| Formula | Space group | Case | Functional | Remark | Result |
|---|---|---|---|---|---|
| tantalum nitride (Ta4N5) | #87 | Bi replacing N (Bi_N), most stable of the symmetry-inequivalent sites, chemical-potential limits from the pure elements or the onset of spontaneous vacancies, other compounds neglected | DFT-r2SCAN | not checked against measurements | heat of solution of bulk bismuth at the Ta-rich limit 7.02 eV; heat of solution of bulk bismuth at the N-rich limit 8.59 eV |
| Ir-Al compound IrAl | #221 | Zr diffusing by the vacancy mechanism, replacing aluminum, with an aluminum-site vacancy as its partner | optB86b-vdW on r²SCAN geometries | the same calculation in r2SCAN missed its lab check | Ea for diffusion at constant cv 2.88 eV |
| CoCl2(10-14) with a single extra CoCl2 formula unit | - | added Co atom (originally bonded to 4 Cl) carrying 1 CH3CN, 1.49 nm² surface cell | r²SCAN+rVV10 | - | Bader charge of the Co atom 1.22 e; overall QTAIM (Bader) charge of the ligands 0.05 e; outward displacement Δz of the cobalt atom 0.61 Å; shortest Co–surface bond length 2.22 Å; remaining surface coordination of the Co atom, ligands excluded 3 |
| single interstitial W atom in a-Zr2Al2O7 | - | EF = Eg/2 above the VBM | DD-PBE0 on r²SCAN geometries | not checked against measurements; a learned potential made the glass | most stable charge state 5 e |
| decomposition of adsorbed Al(CH3CH(CH2)CH3)(CH2CHCH2) to adsorbed Al(CH2CHCH2) and CH3CH(CH2)CH3 on aluminum-terminated NiAl(100) | - | - | r²SCAN+rVV10//rev-vdW-DF2 | this method puts whole depositions too far uphill | reaction energy with each species adsorbed separately -0.25 eV |
| sapphire (Al2O3) | - | Ca–Zn defect pair (Ca_Al–Zn_Al), charge -1, spin 1/2, about C1 symmetry, nucleus: Ca with 6 O at 2.08 to 2.34 Å, part of the defect, 4.11 Å from the atom with the most spin | r²SCAN on HSE06 geometries | - | ⁴³Ca nuclear quadrupole coupling constant -4.69 MHz; atomic spin population (Voronoi partitioning) 0.014 electrons |
| O vacancy plus H close to the interface between amorphous SiO2 and β-phase Ga2O3(-201) | - | depth 1.0 Å in β-Ga2O3 (from interface 1) | DFT-HSE06 | one site in one model; the passivant doesn't stay bonded at the defect; a nearby site is lower; a lower state of another sort isn't counted; includes a wider rearrangement of the stack; its depth differs with its charge; this method missed its lab check | (+3/+1) charge transition level above the VBM of β-Ga2O3 2.40 eV |
| zircon (ZrSiO4) | - | La–H defect pair (La_Zr–H_i), charge +1, spin 1/2, about C1 symmetry, nucleus: Si with 4 O at 1.61 to 1.67 Å, 2.99 Å from the atom with the most spin | PBEsol on HSE06 geometries | this charge is never the stable one; the isotropic part lacks core polarization | ²⁹Si Fermi contact term 10.4 MHz; axial component b of the ²⁹Si hyperfine tensor (A∥ = a + 2b) -0.39 MHz |
| amorphous Ga-Zn oxide (Ga:Zn = 5:1) | - | O atom (bonded to 2 Ga and 1 Zn; to 3 Ga without the defect; 2.73 Å from the defect) at an O vacancy (charge +2; the missing O was bonded to 3 Ga; nearest metals Ga at 2.1 Å, Ga at 2.6 Å, Ga at 2.7 Å, Ga at 2.9 Å and Ga at 3.8 Å) | LAK on r²SCAN geometries | such values missed their lab check; a learned potential made the glass; includes a lasting rearrangement of the glass | ¹⁷O quadrupole coupling C_Q (eQV_zz/h) -5.44 MHz |
| Ag | #225 | N hopping between interstitial positions, at the highest-energy saddle point for 3D diffusion, N coordinated by 4 Ag | DFT-r2SCAN | - | ħω of N (softer of two modes perpendicular to the path, fixed host) 60 meV; higher vibrational energy ħω of N perpendicular to the migration path (host atoms fixed) 60 meV |
| cubic Y2O3 | #206 | Ca–Si defect pair (Ca_Y–Si_Y), charge -1, spin 1/2, on the Y site with 6 O at a mean 2.28 Å and the Y site with 6 O at a mean 2.28 Å, about C1 symmetry, nucleus: Y with 6 O at 2.20 to 2.66 Å, with the most spin | PBEsol on HSE06 geometries | this charge is never the stable one | atomic spin population (Voronoi partitioning) 0.210 electrons |
| clean InAs(001)-β2(2×4) | - | reaction Zn(C2H5)2(g) → ZnC2H5* + C2H5* (dissociative adsorption; ZnC2H5 goes to the As atom and C2H5 to the In atom) at a threefold atom at the trench's edge and the dimer atom that it bears (bare In and bare As), 2.96 nm² cell | RPBE//r²SCAN+rVV10 | r2SCAN+rVV10 missed its lab check on barriers | activation energy from the adsorbed state 0.18 eV; apparent barrier referenced to separated reactants 0.52 eV; energy barrier of the reverse step 0.90 eV; ΔE‡_overall, largest rise from any state to a subsequent one 0.52 eV |
| ZnF2(110) surface | - | reaction Zn* + DME(g) → Zn(DME)* (DME = 1,2-dimethoxyethane) at a top Zn atom (originally bonded to 5 F), 1.65 nm² surface cell | ωB97M-V//r²SCAN+rVV10 | not checked against measurements | reaction energy of the ligand's uptake -2.04 eV |
| Co_Mo + H adatom pair in a suspended 2H-MoS2 monolayer | - | - | r²SCAN+rVV10 | such values missed their lab check | (0/-) charge transition level above the VBM 1.34 eV; (0/-) charge transition level below the CBM 0.43 eV; (0/-1) charge transition level relative to the vacuum level -4.82 eV; (-/2-) charge transition level above the VBM 2.27 eV; (-/2-) charge transition level below the CBM -0.50 eV; (-1/-2) charge transition level relative to the vacuum level -3.89 eV |
| tantalum nitride (Ta2N) | #162 | Hf replacing Ta (Hf_Ta) | DFT-r2SCAN | - | Bader charge on Hf 1.44 e; Hf magnetic moment 0 μ_B; relaxation volume 2.3 Å^3; shortest Hf-N interatomic distance 2.19 Å |
| SiH2I2 adsorbed on Ru/Si-terminated CsCl-type RuSi(110) precovered with 3.1 PF3 per nm² | - | surface cell area 0.97 nm² | optB88-vdW//rev-vdW-DF2 | the same calculation in rev-vdW-DF2 missed its lab check on clean surfaces; it may split as it lands | adsorption energy (negative values indicate binding) -0.80 eV; change in adsorption energy relative to the clean surface (positive = weaker binding) 0.92 eV |
| cleavage of one Al–CH3CH(CH2)CH3 bond in adsorbed Al(CH3CH(CH2)CH3)3 to give Al(CH3CH(CH2)CH3)2* + CH3CH(CH2)CH3* on the mixed-terminated (Al/Sc) Al3Sc(111) slab precovered by 6.9 Cl atoms per nm² | - | surface cell area 2.03 nm² | harmonic transition-state theory on r²SCAN+rVV10//rev-vdW-DF2 | the same calculation in rev-vdW-DF2 missed its lab check on clean surfaces' barriers; the layer rearranges into a higher form than its reference, and a lower one may exist; may be too fast, as any rise to the separated fragments isn't counted | log10(k1/s⁻¹), forward step, T = 200 °C 2.8; log10(k1/s⁻¹), forward step, T = 300 °C 4.5; log10(k1/s⁻¹), forward step, T = 400 °C 5.8 |
| β-Si3N4(0001) with 6.0 NH2 and 6.0 NH per nm² | - | loss peak (mostly the bend of NH bonded to two Si) in the infrared difference spectrum (after less before, reacting groups only, field normal to the surface, 20 cm-1 line width) of the step N-H* + HfI4 → N-HfI3* + HI, 1.5 nm² cell | r²SCAN+rVV10 | such values missed their lab check in r2SCAN+rVV10; the product may have lower forms | vibrational frequency in the harmonic approximation 1232 cm-1 |
| clean GaN(10-10) | - | C atom (bonded to O and Co) of intact adsorbed CoCp(CO)2, 1.01 nm⁻² coverage | PBEsol ΔSCF on r²SCAN+rVV10 geometries | not checked against measurements; less sure, as electrons probably drifted into a level that the hole pulls down | core-level C 1s binding-energy shift (relative to C bonded to O and Co in gaseous CoCp(CO)2) -0.97 eV |
| O vacancy near the interface of Hf0.5Zr0.5O2/SiO2 on Si(001) | - | interface 2 (first one between SiO2 and Hf0.5Zr0.5O2), 0.1 Å into a-Hf0.5Zr0.5O2 | DFT-r2SCAN | one site in one model; the defect moves or rebonds away from this site; includes a wider rearrangement of the stack; a lower state of another sort isn't counted; a lower structure may be missing; the same calculation in HSE06 missed its lab check | defect level (+2/0) above EV of silicon 0.42 eV |
| a-InGaZnO (In:Ga:Zn = 2:3:1) | - | In atom (bonded to 5 O; to 4 O without the defect; 2.72 Å from the defect) at interstitial H (charge -1; as a hydroxyl; nearest metals Ga at 2.5 Å, In at 2.6 Å, In at 2.7 Å, In at 3.0 Å and In at 3.2 Å) | HSE06 on r²SCAN geometries | such values missed their lab check, which had only other elements; a learned potential made the glass; it may ionize in a larger cell; metals trap two of the electrons, and in HSE06 such forms are almost never as stable as charge +1 | ¹¹⁵In nuclear quadrupole coupling constant (C_Q) -245 MHz |
| ZrO2:La (Pca2₁, 6.25% cation-site substitution, 1.56% of O sites vacant for charge balance) | - | in-plane lattice fixed to the polar phase's (001) plane at +3% biaxial strain, most stable orientation of this phase, one Zr30La2O63 special quasirandom structure | DFT (LDA) | not checked against measurements | energy difference from the polar Pca2_1 film, E − E_film(Pca2_1) -22.8 meV per formula unit |
| hafnium zirconium oxide (HfZrO4) | #7 | C–H defect pair (C_O–H_i), at an O site coordinated by 2 Hf and 1 Zr (mean distance 2.11 Å), magnetic moment 1 μB in charge state 0 and 0 μB in charge state -1, metastable configuration in charge state -1 | HISS | one charge is never the lowest (negative U); the host also self-traps holes; from an extrapolated curve; such barriers missed their lab check, and real ones can be far lower | classical hole capture barrier at charge -1 from the configuration coordinate diagram 1.46 eV |
| diamond cubic Si | - | substitutional Au paired with the vanadium interstitial, charge -1, spin 3/2, about C3v symmetry, nucleus: V with 9 Si at 2.49 to 2.72 Å and 1 Au at 2.61 Å, part of the defect and with the most spin | r²SCAN on HSE06 geometries | not checked against measurements; sensitive to the k-mesh | ⁵¹V nuclear quadrupole coupling constant (NQCC) 1.23 MHz |